tetragonal AgMg2InSe4 in I-42m / r²SCAN+rVV10 / electron effective mass: 0.18 electron masses
Cs5SbS4Br2 in Amm2 / r²SCAN+rVV10 / electron effective mass: 2.20 electron masses
cubic RhSbS in P2_13 / r2SCAN / electron effective mass: 2.20 electron masses
monoclinic CsTl2ClF2 in P2_1/m / r²SCAN+rVV10 / electron effective mass: 0.95 electron masses